First-principles data

Formula & Space group & Case & Method & Remark & Site energy ΔE in a hexagonal (h) stacking environment, 1.2 Å from the centre of the planar defect towards the cation-terminated face [eV] & Relative energy of the site in a cubic-stacked layer 2.1 Å from the fault centre towards the anion-terminated face [eV] \\
\hline
GaAs & F$\bar{4}$3m, cubic & Se replacing As at the coherent twin interface with (111) twin plane, a rotation twin, charge +1, relative to its site in the bulk on the polar fault's lower-energy side & PBEsol on rescaled r²SCAN geometries (VASP) & not checked against measurements; uncertain by about 0.005 eV from the potential step across the fault & -0.026 & -0.007 \\